Computed values

B2GP-PLYP-D3(BJ)//ωB97X-D3(BJ) gives the dissociative attachment of a free electron to WHCl4 (gas phase, products WHCl3⁻ and Cl) (remark: not checked against measurements) a reaction threshold energy from thermochemistry at 0 K of 1.21 eV.

B2GP-PLYP-D3(BJ)//ωB97X-D3(BJ) gives the gas-phase dissociative electron attachment e⁻ + SnCl3(OCH2CF3) → SnCl3 + OCH2CF3⁻ (remark: not checked against measurements) a reaction threshold energy from thermochemistry at 0 K of 0.70 eV.

CCSD(T)//ωB97X-D3(BJ) predicts that ion-pair production in the gas phase (e + SiBrI3 → SiI3⁺ + Br⁻ + e) (remark: not checked against measurements) has a reaction threshold energy from thermochemistry at 0 K of 7.47 eV.

ωB97M-V//ωB97X-D3(BJ) predicts that the gas-phase dissociative electron attachment e⁻ + MoBr5 → MoBr4 + Br⁻ (remark: not checked against measurements) has a reaction threshold energy from thermochemistry at 0 K of -2.27 eV.

r2SCAN-D4//ωB97X-D3(BJ) gives ion-pair production in the gas phase (e + BF2(OH2) → BF(OH2)⁺ + F⁻ + e) (remark: not checked against measurements) a reaction threshold energy from thermochemistry at 0 K of 9.75 eV.

B2GP-PLYP-D3(BJ)//ωB97X-D3(BJ) predicts that the gas-phase ion-pair formation e⁻ + SiH3(CH2Ph) → SiH2(CH2Ph)⁺ (rearranged) + H⁻ + e⁻ (remark: not checked against measurements) has a reaction threshold energy from thermochemistry at 0 K of 9.70 eV.

B2GP-PLYP-D3(BJ)//ωB97X-D3(BJ) gives the gas-phase dissociative ionization e⁻ + BCl2(OSiMe3) → BCl(OSiMe3) + Cl⁺ + 2 e⁻ (remark: not checked against measurements) a reaction threshold energy from thermochemistry at 0 K of 17.97 eV.

r2SCAN-D4//ωB97X-D3(BJ) gives the gas-phase ion-pair formation e⁻ + Ta(NtBu)H2 → Ta(NtBu)H⁺ + H⁻ + e⁻ (remark: not checked against measurements) a reaction threshold energy from thermochemistry at 0 K of 9.16 eV.

ωB97M-V//ωB97X-D3(BJ) gives the gas-phase dissociative electron attachment e⁻ + SnEt2Cl2 → SnEt2Cl + Cl⁻ (remark: not checked against measurements) a reaction threshold energy from thermochemistry at 0 K of 0.50 eV.

CCSD(T)//ωB97X-D3(BJ) predicts that the gas-phase dissociative ionization e⁻ + SiHClBr2 → SiHClBr⁺ + Br + 2 e⁻ (remark: not checked against measurements) has a reaction threshold energy from thermochemistry at 0 K of 11.60 eV.

ωB97M-V//ωB97X-D3(BJ) predicts that gas-phase V(NH2)⁺ production via e⁻ + V(NH2)2 → V(NH2)⁺ + NH2 + 2e⁻ (remark: not checked against measurements) has a reaction threshold energy from thermochemistry at 0 K of 10.21 eV.

CCSD(T)//ωB97X-D3(BJ) gives dissociative electron ionisation of an isolated AlF3(CO) molecule giving neutral AlF2(CO), F⁺ and 2 outgoing electrons (remark: not checked against measurements) a reaction threshold energy from thermochemistry at 0 K of 24.37 eV.

B2GP-PLYP-D3(BJ)//ωB97X-D3(BJ) predicts that the gas-phase dissociative ionization e⁻ + RhOI2 → RhOI⁺ + I + 2 e⁻ (remark: not checked against measurements; includes a large, rough spin-orbit shift; a ground state's spin is unsure) has a reaction threshold energy from thermochemistry at 0 K of 11.45 eV.

B2GP-PLYP-D3(BJ)//ωB97X-D3(BJ) gives the gas-phase dissociative electron attachment e⁻ + Ta(O)Me → TaMe⁻ + O (remark: not checked against measurements) a reaction threshold energy from thermochemistry at 0 K of 7.68 eV.

PBE0-D3(BJ)//ωB97X-D3(BJ) gives the gas-phase dissociative electron attachment e⁻ + MoCl3(OiPr) → MoCl3⁻ + OiPr (remark: not checked against measurements) a reaction threshold energy from thermochemistry at 0 K of 0.94 eV.

ωB97M-V//ωB97X-D3(BJ) gives the gas-phase dissociative ionization e⁻ + SeMe(vinyl) → SeMe⁺ + C2H3 + 2 e⁻ (remark: not checked against measurements) a reaction threshold energy from thermochemistry at 0 K of 11.92 eV.